DFT results

| formula | case | functional | remark | smallest-magnitude principal value of the ¹¹B hyperfine tensor [MHz] | boron-11 HFC principal value (second largest in magnitude) [MHz] | boron-11 HFC principal value (largest in magnitude) [MHz] | core spin-polarisation contribution to the ¹¹B Fermi contact term [MHz] |
|---|---|---|---|---|---|---|---|
| zinc-blende boron nitride | complex formed by substitutional magnesium on the boron site and substitutional carbon on the nitrogen site (Mg<sub>B</sub>–C<sub>N</sub>), charge -1, spin 1/2, about C3v symmetry, nucleus: B with 1 C at 1.54 Å and 3 N at 1.57 to 1.58 Å, 1.54 Å from the atom with the most spin, mean of 3 alike | HSE06 hybrid DFT | in a test radical the isotropic part was over 25% off the all-electron value | -17.1 | -25.5 | -26.5 | 2.09 |